[r2SCAN meta-GGA] trigonal HgSnS2 [P-3m1], (11-20) facet, 9.1-Å-thick slab: surface energy = 0.41 J m-2
[DFT (PBEsol)] tetragonal Nb5Ta2 [I4/mmm], (110) facet, 6.9-Å-thick slab: surface energy = 2.41 J m-2
[DFT (PBEsol)] Ca5ZnIn4 [P4/mmm], (110) surface, 10.7 Å film (remark: doubtful: the cells may differ in a second way, such as a distortion that only some of them made, so their differences needn't come from the stated change): surface energy = 0.71 J m-2
[DFT (PBEsol)] orthorhombic ZnHf3O [Cmcm], (110) facet, 6.4-Å-thick slab: surface energy = 2.10 J m-2
[r2SCAN meta-GGA] Fe2PdAl2B2 [Cmmm], (100) surface, 7.2 Å film: surface energy = 2.52 J m-2
[DFT-LDA] YbRu2Ge2 [I4/mmm], (100) surface, 4.2 Å film (remark: doubtful: it includes the strain energy of another functional's geometry): surface energy = 1.95 J m-2
[PET-OMat-S (machine-learned potential)] LaCo2Ga5 [Immm], (100) surface, 9.9 Å film: surface energy = 1.10 J m-2
[r²SCAN+rVV10] tetragonal silver zinc phosphate (AgZnPO4) [I-4], (100) facet, 7.7-Å-thick slab: surface energy = 0.77 J m-2
[r2SCAN meta-GGA] Gd2S3-type Y2O3 [Pnma], (001) surface, 12.8 Å film: surface energy = 2.02 J m-2; vs lab value: Y2O3 (cubic, Ia-3): mean surface energy = 1.66 J/m² (surface enthalpy)
[SG4] Pb3S2Se [Immm], (010) surface, 12.0 Å film (remark: doubtful: it includes the strain energy of another functional's geometry): surface energy = 0.18 J m-2
[optB88-vdW] tetragonal Mo6W [I4/mmm], (101) facet, 9.3-Å-thick slab (remark: doubtful: it includes the strain energy of another functional's geometry): surface energy = 3.45 J m-2
[EAM (force field)] tetragonal AuNiPt4 [P4/mmm], (101) facet, 10.7-Å-thick slab: surface energy = 2.26 J m-2
[PET-MAD-S 1.6+D3(BJ) (machine-learned potential)] monoclinic TlMgCsTe2 [C2/m], (010) facet, 7.0-Å-thick slab: surface energy = 0.37 J m-2
[vdW-DF3-opt1] Ti4SiC2As [P-6m2], (11-20) surface, 4.6 Å film (remark: doubtful: it includes the strain energy of another functional's geometry): surface energy = 2.50 J m-2
[MACE-MPA-0 (machine-learned potential)] Pt5Pd4 [Immm], (010) surface, 8.3 Å film: surface energy = 1.95 J m-2
[DFT-LDA] hexagonal SnAlMn4C2 [P-6m2], (11-20) facet, 7.3-Å-thick slab (remark: not the ground state; doubtful: it includes the strain energy of another functional's geometry): surface energy = 2.09 J m-2
[rev-vdW-DF2] InGa3BP5 [R3m], (11-20) surface, 3.8 Å film (remark: doubtful: it includes the strain energy of another functional's geometry): surface energy = 0.55 J m-2
[DFT-LDA] Ag3GaAl2 [Pmmn], (010) surface, 17.5 Å film (remark: doubtful: it includes the strain energy of another functional's geometry): surface energy = 1.13 J m-2
[MACE-MPA-0 (machine-learned potential)] LuVO4 [P2/c], (001) surface, 7.6 Å film: surface energy = 0.58 J m-2
[HSE06 hybrid DFT] orthorhombic NiSrGe2 [Cmmm], (100) facet, 6.2-Å-thick slab (remark: doubtful: it includes the strain energy of another functional's geometry): surface energy = 0.94 J m-2
[HSE06 hybrid DFT] CdHg2ZnS4 [P3m1], (11-20) surface, 4.0 Å film: surface energy = 0.19 J m-2
[BEEF-vdW] orthorhombic In5Au3Sb [Imm2], (010) facet, 7.0-Å-thick slab: surface energy = 0.44 J m-2
[DFT (PBEsol)] tetragonal CuUPO [P4/nmm], (100) facet, 5.6-Å-thick slab: surface energy = 1.70 J m-2
[PET-OMAD-S (machine-learned potential)] monoclinic LaAsP [P21/c], (110) facet, 10.1-Å-thick slab: surface energy = 0.90 J m-2